| formula | space group | method | remark | heat of formation [eV/atom] |
|---|---|---|---|---|
| Pb3SnS2Se2 | Pmm2 | r2SCAN | - | -0.60 |
| tetragonal Mn$_{2}$GeAl | P4/mmm, #123 | RPA@PBEsol | doubtful: it includes the strain energy of another functional's geometry | -0.09 |
| Ba3TiAl2O9 | P-3m1 | MACE-MPA-0 (machine-learned potential) | - | -2.84 |
| monoclinic HfRu$_{3}$Si$_{4}$ | Pm, #6 | SOGGA | doubtful: it includes the strain energy of another functional's geometry | -0.58 |